1. Pb3 Sn1 Te4 in P4/mmm: HSE06 theoretical least direct gap 0.65 eV, theoretical band gap with spin-orbit coupling 0.00 eV
2. Cd3 Ho1 Pb1 in Imma: r²SCAN volume 24.1 Å³ per atom
3. K2 Mo3 O10 in C2/c: r²SCAN bulk modulus 25 GPa
4. Ag1 In1 Mg1 Se3 in C222: r²SCAN density 4.89 g/cm³, energy above competing phases 13 meV/atom, cohesive energy 3.26 eV/atom
5. (100)-oriented Bi2 La4 Sn1 surface in I-42d: PBEsol surface energy 0.86 J/m²
6. Mo3Sb7 in Im-3m: r²SCAN theoretical band gap 0.00 eV
7. HfIrCu in Cmcm: r²SCAN shear modulus 68 GPa, Young's modulus 183 GPa
8. Na1 Nb3 O8 in Pmmn: HSE06 theoretical least direct gap 4.30 eV
9. La1 Mg1 O6 Ru1 Sr1 in P21: HSE06 theoretical band gap 2.50 eV
10. Mg3ZnSe4 in Pmn21: r²SCAN+rVV10 volume 25.1 Å³ per atom
11. Cu2ScTe3 in C2/m: r²SCAN+rVV10 energy of formation -0.64 eV per atom
12. tetragonal BiOI in P4/nmm, temperature: 300, mass of: Bi, mass: 138.9: Boltzmann equation in r²SCAN+rVV10, with Bi's mass set to 138.9 mean lattice thermal conductivity at 300 K by the Boltzmann equation in r2SCAN, with one element's mass changed 3.31 W/(m K), lattice thermal conductivity in its best direction at 300 K by the Boltzmann equation in r2SCAN, with one element's mass changed 4.68 W/(m K), lattice thermal conductivity in its worst direction at 300 K by the Boltzmann equation in r2SCAN, with one element's mass changed 0.56 W/(m K), ratio of the best direction's lattice thermal conductivity to the worst's at 300 K by the Boltzmann equation in r2SCAN, with one element's mass changed 8.35, mean lattice thermal conductivity with one isotope of each element at 300 K by the Boltzmann equation in r2SCAN, with one element's mass changed 3.31 W/(m K), mean width of the phonons, as a share of their frequency, at 300 K by the Boltzmann equation in r2SCAN, with one element's mass changed 4.56 %